| crystal | symmetry | case | functional | remark | result |
|---|---|---|---|---|---|
| Al4Sb3As | #215 | substitutional Zn impurity at the Al site, an ordered alloy | DD-RSH-CAM | spin-orbit coupling matters here, and is left out; may be too deep; this method missed its lab check | acceptor ionization energy (−/0) 0.31 eV; (−/0) level's depth below the conduction band minimum 1.16 eV |
| O vacancy near the interface of m-HfO2(001) on a-SiO2 | - | 2.6 Å into the monoclinic HfO2 from interface 2, total charge +1, reaction: H in the O vacancy → the vacancy + H on a nearby anion | HSE06 + transition-state theory with a kT/h prefactor | one path at one site in one model; not checked against measurements | log₁₀ of the forward reaction rate (s⁻¹) including zero-point energy at 125 °C -30.7; log₁₀ of the forward reaction rate (s⁻¹) including zero-point energy at 400 °C -12.6; log10 k_−1 (k_−1 in s⁻¹, reverse step, ZPE-corrected) at 125 °C 8.8; log10 k_−1 (k_−1 in s⁻¹, reverse step, ZPE-corrected) at 400 °C 10.7 |
| hexagonal GaN | - | complex of a substitutional F impurity at the N site and a substitutional Mn impurity at the Ga site, charge +2, spin 2, about Cs symmetry, nucleus: Ga with 4 N at 1.93 to 1.95 Å, 3.25 Å from the atom with the most spin, mean of 2 alike | DD-PBE0 on HSE06 geometries | - | ⁶⁹Ga nuclear quadrupole coupling eQV_zz/h -6.86 MHz; ∫(ρ↑ − ρ↓) dV over the atom's Voronoi cell 0.013 electrons |
| MgZn7Se8 | F-43m | interstitial B, an ordered alloy | HSE06 | the guest may have taken a host atom's site | nearest-neighbour B–Se distance, charge state +3 2.09 Å |
| α-In2Se3-structured bilayer In2S3 with cation coordination 4-6-6-4 and site sequence AbBcA BaCcB from bottom to top | - | under a vertical pressure of 4 GPa, sites lettered from the bottom, anions in capitals | rev-vdW-DF2 with spin-orbit coupling | not checked against measurements; a layer's own planes slip at some shifts, so it may keep its form only by symmetry | E_VBM − E_vac (top-side vacuum, k at 0.41 of Γ→K) -5.271 eV; layer-projected weight of the valence band maximum (VBM) on layer 1 from the bottom 50 %; layer-projected weight of the valence band maximum (VBM) on layer 2 from the bottom 50 %; CBM at Γ vs. vacuum (top surface) -4.693 eV; layer 1 character of the conduction-band minimum (bottom layer = 1) 50 %; layer 2 character of the conduction-band minimum (bottom layer = 1) 50 % |
| diamond (C) | - | complex of a substitutional Mg atom and a C self-interstitial, charge -1, spin 1/2, about Cs symmetry, nucleus: C with 4 C at 1.34 to 1.51 Å, part of the defect, 1.34 Å from the atom with the most spin | HSE06 | - | ¹³C Fermi contact term a -26.3 MHz; dipolar ¹³C hyperfine coupling constant T (A∥ = a_iso + 2T) -2.01 MHz; ∫(ρ↑ − ρ↓) dV over the atom's Voronoi cell 0.001 electrons; net s-electron spin within the atom's projector augmented-wave sphere -0.004 electrons; atomic p spin population ρp (PAW sphere) -0.014 electrons |
| low-density a-InGaZnO4 model with ρ = 4.75 g·cm⁻³ | - | O atom (neighbours Zn at 1.83 Å (which has 3 O), In at 2.15 Å (6 O), In at 2.20 Å (6 O)), defect-free, quenched sample 8, 1 eV broadening, energy scale calibrated to ZnO's measured peak | r2SCAN with half a core hole | not checked against measurements; a learned potential made the glass | absolute height of the 1st of 4 peaks in the oxygen K-edge absorption spectrum 1.06 Mb; σ_abs at O K-edge peak 2 of 4 0.92 Mb; O K-edge absorption cross section at the 3rd of 4 peaks 0.63 Mb; absolute height of the 4th of 4 oxygen K-edge XAS peaks 0.54 Mb |
| surface dissociation step HfH(NH2)F* + * → Hf(NH2)F* + H* on Hf/N-terminated HfN(100) | - | - | r2SCAN+rVV10//rev-vdW-DF2 | the same calculation in rev-vdW-DF2 missed its lab check | activation energy (Ea) relative to the adsorbed reactant state 0.70 eV |
| non-crystalline In-Zn oxide of metal composition In:Zn = 5:1 | - | O atom (bonded to 4 In; 3.97 Å from the defect) at an O vacancy holding two H (charge 0; as two H on metals; the missing O was bonded to 3 In; nearest metals In at 2.0 Å, In at 2.1 Å, In at 2.2 Å, In at 3.3 Å and Zn at 3.3 Å) | r2SCAN | not checked against measurements; a learned potential made the glass; with the core hole its sign may differ | initial-state O 1s core-level binding energy shift relative to the O average in the defect-free film 0.11 eV; initial-state ΔBE(O 1s) vs. the same atom without the defect 0.10 eV |
| aqueous cleavage of the Si-C bond of SiF3-CH2SiH3 (a cluster model of SiC or SiCO) by HF with H3O⁺ | - | 3 further explicit waters, etchant at 1 mol/L, its parts already together, associative path | LC-ωPBE-D3(BJ)/SMD//B3LYP-D4 | this method missed its lab check; the change with temperature is unreliable | log10 of the Eyring rate constant per bond (s⁻¹) at 80 °C and 1 M preassociated etchant -11.4 |
| bare Pt(111) | - | C atom (bonded to 3 H and O) of intact adsorbed MeOH, coverage 0.94 per nm² | PBEsol ΔSCF on r2SCAN+rVV10 geometries | - | C 1s binding energy (referenced to the Fermi level, calibrated to one measured line) 285.59 eV |
| tetragonal SrTiO3(001) in a reconstructed, hydroxylated SrO-terminated form with OH shared between two Sr and lattice OH, after adsorption of 5.0 HF nm⁻² | - | reaction HF(g) → HF(surface, split or whole), 1.21 nm² cell | HSE06//r2SCAN+rVV10 | not checked against measurements; a rebuilt layer, which a real surface needn't reach | mean reaction energy between zero coverage and this coverage -1.45 eV; incremental reaction energy, averaged from 3.3 per nm² up to this coverage -1.35 eV |
| TMS-functionalized α-cristobalite SiO2(101) with 2.4 O-TMS and 2.4 OH per nm² | - | C atom (in C10H10Ni; bonded to H and 2 C, and to Si of the surface) of reacted NiCp2 (turned into C11H13Ni (with CH3 from the slab, on Si)), coverage 0.61 per nm² | r2SCAN on r2SCAN+rVV10 geometries | one of several forms of this termination; other products may be lower | ground-state Bader charge of C -0.66 e; Q_Bader of C (final state, incl. core-hole charge) -1.32 e; change in adsorbate Bader electron population from the ground state to the core-hole state (overestimates electron transfer) 0.33 |
| unpassivated (0001) face of hexagonal La2O3 | - | ordered monolayer of the alcohol C10H5F17O (R-OH → RO* + H*, R = 1H,1H,2H,2H-perfluorodecyl, H* on a surface anion), 3.74 molecules per nm², 2 per cell | r2SCAN+rVV10 on rev-vdW-DF2 geometries | not checked against measurements; includes a rearrangement of the surface | reaction energy per molecule relative to the uncoated surface and gas-phase molecules (negative = favorable) -2.21 eV |
| TiSi2 | #63 | H at an interstitial site | PBEsol | not checked against measurements | formation energy relative to the most stable H site in the extreme Si-rich limit, where a native defect has zero formation energy 0.44 eV |
| ZrHfO4 | #7 | substitutional Au impurity at the Hf site, net spin 1 μB at charge 0 and 0 μB at charge -1 | HISS | the host also self-traps holes; such values missed their lab check | FWHM at 0 K of the luminescence from hole capture by a centre of charge -1 0.50 eV |